First-principles data

At the r2SCAN0 level, Ba7 Na1 O32 Sr8 [P1, no. 1] shows an E<sub>f</sub> of -2.0 eV per atom.
At the r2SCAN+rVV10 level, In1 S3 Sn1 [P-31m, no. 162] shows a G of 11 GPa and a Young's modulus E of 29 GPa.
According to r2SCAN, Li4Sn3O8 [R-3m] has a mean atomic volume of 11 A^3/atom.
According to LDA, Ag32 Rh1 Y31 [Im-3m, no. 229] has a volumetric mass density of 7.49 g/cm^3, an E<sub>hull</sub> (compound itself excluded from the hull) of 25 meV per atom and a DOS at E<sub>F</sub> of 0.65 per eV per atom.
At the r2SCAN level, the (104) surface of YMn2Si2 [I4/mmm] shows an E<sub>surf</sub> of 1.7 J/m².
At the r2SCAN level, face-centered cubic Al (spin polarization neglected) shows an E<sub>f</sub> of 0.0 eV per atom.
At the r2SCAN level, Fe4 Pt1 [I4/m, no. 87] shows a site magnetic moment (max.) of 2.97 μ_B, a saturation magnetisation μ_0M_s of 2.20 T, an absolute spin polarisation at the Fermi level of 54 % and an energy gain of the FM state over the most stable alternative spin configuration of 126 meV per magnetic atom.
At the r2SCAN+rVV10 level, C1 Ga1 Y3 [Pm-3m, no. 221] shows a G of 72 GPa and a Young's modulus E of 170 GPa.
According to PBEsol, Cr1 P4 [C2/c, no. 15] has a ⟨γ⟩_Wulff of 1.16 J/m², a fraction of the Wulff shape covered by the predominant {hkl} family of 39 %, an equilibrium crystal shape (ECS) flatness of 1.021, an elongation ratio of the Wulff shape of 1.06, a sphericity of the Wulff shape of 0.90 and a formation energy of a 5 nm nanoparticle of -0.245 eV per atom.
At the r2SCAN level, Va<sub>O</sub><sup>0</sup> in Mo2 O6 V1 [P4<sub>2</sub>/mnm, no. 136] (O-rich growth conditions) shows a formation energy of 5.2 eV.
At the r2SCAN+rVV10 level, Bi1 Sn1 Te3 [P-31m, no. 162] shows a magnetization M of 0.0 μB/atom.
According to r2SCAN, Hf7 Mo1 O56 P16 [P1, no. 1] (remark: the magnetic order is undecided) has a magnetization M of 0.0 μB/atom.